Calculated properties

compound  space group  system  method  remark  density of states at the Fermi level [states/(eV atom)]
trigonal tantalum heminitride  P3̄m1  unsupported Ø 0.65 nm nanowire with [0001] axial orientation, made, 12 atoms/cell, cell formula Ta₈N₄  PBEsol on rescaled r2SCAN geometries  -  0.949
Pd2Al3  P-3m1  free-standing 0.76 nm diameter [2-1-10] nanowire, 12 atoms per repeat, as Al7Pd5  RPBE on rescaled r2SCAN geometries  partly reconstructed from the ideal cut  0.451